Crystal & Symmetry & Case & Functional & Remark & Result & measured \\
\hline
CaIn2As2O7 & R32 & Bi substituting for As, 1 in 6 & GGA-PBEsol & - & avg. dopant–NN distance (3 neighbors) 2.179 angstrom; atomic volume change ΔΩ/Ω0 -3.130 % & - \\
ilmenite nickel titanium trioxide & - & - & LDA & not the ground state & largest local spin magnetic moment μ_spin 1.495 μB & ordered moment 2.25 μB (ilmenite, for Ni) \\
monoclinic Rb2Li2ThO4 & No. 12 & N_O center (4-fold site), on 1 of 16 sublattice sites & r²SCAN & - & total magnetic moment per cell 1 μB; largest local spin magnetic moment μ_spin 0.688 μB & - \\
Sn3Si5 & P-4m2 & neutral Si-on-Sn antisite (site 1 of 2), 32-atom cell & MS0 & - & computed width of the largest electronic gap close to EF 0.697 eV; computed HOMO-LUMO gap 0.697 eV & - \\